Formula; Space group; System; Theory; Remark; Nuclear quadrupole coupling constant (NQCC) of gallium-69 [MHz]; ∫(ρ↑ − ρ↓) dV over the atom's Voronoi cell [electrons]
wurtzite GaN; P63mc; Zn on Ga's site next to a vacancy of N, charge +1, spin 1/2, about Cs symmetry, nucleus: Ga with 3 N at 1.89 Å, 3.51 Å from the atom with the most spin; DD-PBE0 on HSE06 geometries; this charge is never the stable one; 87.1; 0.141